DFT results

[SevenNet-l3i5 (machine-learned potential)] CsRbPdF4 [No. 47]: E_form = -2.20 eV/atom
[AM05] FeRu3Pt8 [No. 12] (remark: not the ground state; doubtful: it includes the strain energy of another functional's geometry): mixing energy relative to RuPt2 and FePt2 in the I4/mmm structure = 2.696 meV per atom
[r²SCAN] Zr3RhPd2Al3 [P-62m]: volume = 17.5 Å^3/atom
[GGA-PBEsol] Nb3Mo3IrAl [No. 146]: G_H = 94.30 GPa, Young's modulus (Voigt–Reuss–Hill average) = 249.4 GPa, elastic tensor component C11 = 353.8 GPa, elastic tensor component C12 = 168.4 GPa, elastic tensor component C13 = 180.5 GPa, elastic tensor component C33 = 337.1 GPa
[Stillinger-Weber (force field)] Zn2HgTe3 [I212121] (remark: without LO-TO splitting): highest-frequency Γ mode without LO–TO splitting = 244 1/cm
[r²SCAN] Sr2PdH4 [No. 139], on the lattice of Ca2PdH4 (remark: without LO-TO splitting): highest-frequency Γ mode without LO–TO splitting = 1849 1/cm
[LDA] Ag2AuCu [P4/mmm]: theoretical bandgap = 0.00 eV
[PET-MAD-S 1.6 (machine-learned potential)] PbHg2MgS4 [No. 82]: volume = 27.3 Å^3/atom
[r²SCAN] GaAlPN [No. 156] (remark: without LO-TO splitting): highest-frequency Γ mode without LO–TO splitting = 675 1/cm
[HSEsol] cubic perovskite BaMoO3 [Pm-3m]: lowest optical phonon frequency at Γ (imaginary shown as negative) = 149.1 1/cm
[r²SCAN] InAl2BP4 [No. 156]: volume = 19.6 Å^3/atom
[r2SCAN+D3(BJ)+SOC] ordered ZnS0.4Te0.6 [No. 44]: theoretical bandgap = 1.26 eV
[vdW-DF3-opt1] HfTiNbZn [No. 99]: density of electronic states g(E) within roughly 0.2 eV on either side of the Fermi level = 1.119 states/eV per atom, mean carrier speed at the Fermi energy = 3.214 10⁵ m/s
[HSE] Ra4Sr2Se3S3 [C2] (remark: doubtful: it includes the strain energy of another functional's geometry): mixing energy relative to Ra2SrS3 and Ra2SrSe3 in the Immm structure = 6.881 meV per atom
[OFR2] InAl2 [No. 166]: volume = 22.7 Å^3/atom
[GGA-PBEsol] Rb2K2CdSb2 [No. 166]: lowest optical phonon frequency at Γ (imaginary shown as negative) = 23.95 1/cm
[GGA-PBEsol] GaAl2N2P [No. 8], -1.2% biaxial strain in the (100) plane: volume = 13.2 Å^3/atom
[r²SCAN] In3As2S [No. 164] (remark: without LO-TO splitting): highest-frequency Γ mode without LO–TO splitting = 189 1/cm
[GGA-PBEsol] BeCd2Te3 [No. 156], -2.4% biaxial strain in the (0001) plane (remark: without LO-TO splitting): highest-frequency Γ mode without LO–TO splitting = 475 1/cm
[HSE12] V2MoPd [P4/nmm]: theoretical bandgap = 0.00 eV
[EAM (force field)] Pt [Fm-3m], +1% biaxial strain in the (110) plane: strain-induced change in total energy = 2.840 meV per atom, average of the two in-plane principal stresses (tension taken as positive) = 2.975 GPa
[GGA-PBEsol] ordered Cd0.4Zn0.6S0.4Se0.6 [No. 160], +1% biaxial strain in the (11-20) plane: strain-induced change in total energy = 1.565 meV per atom, average of the two in-plane principal stresses (tension taken as positive) = 1.077 GPa
[DD-RSH-CAM] ZrSnO4 [No. 65]: theoretical bandgap = 5.26 eV
[GGA-PBEsol] Y3C [No. 167], on the lattice of Y3O (remark: doubtful): ρ_ab (phonon-limited, 300 K) = 155.6 μΩ-cm, 300 K lattice-scattering resistivity along c = 139.1 μΩ-cm, electron-phonon interaction constant lambda = 0.965, electronic mean free path ℓ at 300 K = 1.254 nm